Computed values

Pt3Cu2 [R-3m]; r²SCAN; absorption of a small sphere in water (400 to 700 nm) 16 μm²/μm³; absorption of a small sphere in water (700 to 1350 nm) 2.9 μm²/μm³
tetragonal In3MgLa [I-4m2]; r²SCAN; absorption of a small sphere in water (400 to 700 nm) 12 μm²/μm³; absorption of a small sphere in water (700 to 1350 nm) 5.2 μm²/μm³
tetragonal Ba5Ge3 [P4/ncc]; r²SCAN; absorption of a small sphere in water (400 to 700 nm) 16 μm²/μm³; absorption of a small sphere in water (700 to 1350 nm) 4.5 μm²/μm³
cubic GaCuMgLa [F-43m]; r²SCAN; absorption of a small sphere in water (400 to 700 nm) 16 μm²/μm³; absorption of a small sphere in water (700 to 1350 nm) 4.5 μm²/μm³
Mg2Rh4GaSi [P4/mmm]; r²SCAN; absorption of a small sphere in water (400 to 700 nm) 18 μm²/μm³; absorption of a small sphere in water (700 to 1350 nm) 5.9 μm²/μm³
La3Ag2Au [P4/mmm]; r²SCAN; absorption of a small sphere in water (400 to 700 nm) 29 μm²/μm³; absorption of a small sphere in water (700 to 1350 nm) 7.6 μm²/μm³
rhombohedral Pt7Ca3B2 [R-3m]; r²SCAN; absorption of a small sphere in water (400 to 700 nm) 20 μm²/μm³; absorption of a small sphere in water (700 to 1350 nm) 3.7 μm²/μm³
tetragonal Sn2Pd2Rh4B [I4/mmm]; r²SCAN; absorption of a small sphere in water (400 to 700 nm) 14 μm²/μm³; absorption of a small sphere in water (700 to 1350 nm) 2.8 μm²/μm³